Simulation summary

## Ni2C6P2O9 [P-43m, #215]
r²SCAN+rVV10 results
formation enthalpy: -0.94 eV per atom

## Zr12Si3O28(PO4)Cl [C2, #5], spin-unpolarized
r2SCAN results
formation enthalpy: -3.33 eV per atom

## CuCdF4 [I4/mcm]
r²SCAN+U+rVV10 results
formation enthalpy: -2.21 eV per atom

## ScPtIn [P-62m, #189]
r2SCAN results
formation enthalpy: -1.03 eV per atom

## Hg15Cd16MoO16Se16 [P1, #1]
r2SCAN results
formation enthalpy: -0.63 eV per atom

## Zn2SnO4 [P4122]
r²SCAN+rVV10 results
formation enthalpy: -1.78 eV per atom

## GaVO3 [P63/mmc, #194]
r²SCAN+U results
formation enthalpy: -2.29 eV per atom

## Sr13Mn8O30 [P-1, #2]
r²SCAN+U results
formation enthalpy: -2.59 eV per atom

## Sr2AgGe2 [C2/m, #12]
r2SCAN results
formation enthalpy: -0.58 eV per atom

## HfBr2F2 [P4/mmm, #123]
HSE06+D3 results
formation enthalpy: -2.62 eV per atom

## Nb4AlC3 [P63/mmc, #194]
r2SCAN results
formation enthalpy: -0.65 eV per atom

## Y4SiS3 [I4/mmm, #139]
r²SCAN+rVV10 results
formation enthalpy: -2.03 eV per atom

## Ge3Si13 [P1, #1]
r2SCAN results
formation enthalpy: 0.01 eV per atom

## Pb5Zr2Ti3O15 [Cmm2]
HSE06 results
formation enthalpy: -2.44 eV per atom

## Zr5Sb3 [P63/mcm, #193]
r2SCAN results
formation enthalpy: -0.77 eV per atom

## LiNbO3-type nickel titanium oxide
r²SCAN+U results
formation enthalpy: -2.47 eV per atom
experimental value: NiTiO3 (R-3): formation enthalpy = -1202.4 kJ/mol (298 K)

## AgCd2AlS4 [I-42m]
r2SCAN results
formation enthalpy: -0.86 eV per atom

## Ba3Ca2Si2N6 [C2/c]
r2SCAN results
formation enthalpy: -1.23 eV per atom

## Nb4CoGe [P4/mcc, #124]
r2SCAN results
formation enthalpy: -0.27 eV per atom

## MgCdSe2 [Pna21, #33]
r2SCAN results
formation enthalpy: -1.12 eV per atom

## La3AgGeSe7 [P63, #173]
HSE06 results
formation enthalpy: -1.59 eV per atom

## orthorhombic trizirconium tetranitride
r²SCANh results
formation enthalpy: -1.83 eV per atom

## Ag2BeSiS4 [I-4, #82]
HSE06 results
formation enthalpy: -0.66 eV per atom

## Y3GeO7 [C2221, #20]
r2SCAN results
formation enthalpy: -3.10 eV per atom